First-principles data

Crystal	Space group	observed	Functional	E_form [eV atom⁻¹]
B6Si	R-3m	B6Si (phase not stated): formation enthalpy -122 kJ/mol	r2SCAN	0.1
Co2K3N4Ta	P-1	-	PBEsol	-0.3